Computed values

monoclinic hafnium(IV) oxide (P21/c), Ca-N pair (Ca_{Hf}–N_{O}), charge +3, on the O site with 3 Hf at 2.04 to 2.14 Å, atom: Ca with 6 O at 2.17 to 2.43 Å, part of the defect by HSE06 ΔSCF on r²SCAN geometries (remark: such values missed their lab check, which had only other elements) -> Ca 2p core-level shift with respect to Ca_Hf in the -2 charge state 1.89 eV
m-zirconium(IV) oxide, Ca-Ti pair (Ca_{Zr}–Ti_{Zr}), charge -2, atom: Ca with 7 O at 2.22 to 2.43 Å, part of the defect by r²SCAN ΔSCF (remark: such values missed their lab check, which had only other elements) -> Ca 2p core-level shift with respect to Ca_Zr in the -2 charge state 0.26 eV, initial-state contribution to the Ca 2p core-level shift relative to substitutional Ca on the Zr site in charge state -2 0.27 eV, final-state contribution to the Ca 2p core-level shift relative to Ca on the Zr site in charge state -2 -0.01 eV